Computed values

crystal & case & theory & remark & result \\
\hline
Na substituted at the Ti position in non-crystalline TiN & mean of the per-site values & DFT (r2SCAN) & not checked against measurements; a learned potential made the glass; some hops differ from the host atom's; sites were chosen for an easy hop of the host's atom & vacancy binding energy, E_b, with a neighbouring Ti vacancy (positive if attractive) 0.03 eV; activation energy offset from titanium self-diffusion by vacancy hopping (migration energy difference minus vacancy binding energy) -0.93 eV \\
Ag on Ti's site in amorphous TiN & mean over sites & PBEsol on r2SCAN geometries & not checked against measurements; a learned potential made the glass; some hops differ from the host atom's; sites were chosen for an easy hop of the host's atom & vacancy binding energy, E_b, with a neighbouring Ti vacancy (positive if attractive) -0.12 eV \\
Mo substituted at the Ti position in non-crystalline Ti42Si8N50 & mean of the per-site values & PBEsol on r2SCAN geometries & not checked against measurements; a learned potential made the glass; sites were chosen for an easy hop of the host's atom & vacancy binding energy, E_b, with a neighbouring Ti vacancy (positive if attractive) 0.14 eV; E_m into a neighbouring V_Ti 1.63 eV \\